{"compound": "CuAlSe2", "space_group": "Pmc2_1", "method": "DD-r2SCANH with spin-orbit coupling", "calculated band gap [eV]": 2.3, "lab value": "CuAlSe2 (chalcopyrite, I-42d): band gap 2.71 eV"}
{"compound": "CuOsO4", "space_group": "Cmmm", "method": "DFT (r2SCAN)", "bulk modulus [GPa]": 192}
{"compound": "(010)-oriented Cu2NiO4 surface", "space_group": "C2/c", "method": "r2SCAN+U+rVV10", "remark": "may be polar", "surface energy [J/m²]": 2.4}
{"compound": "(010)-oriented Ga2AlN3 surface", "space_group": "Cmc2_1", "method": "r2SCAN+rVV10", "surface energy [J/m²]": 2.1}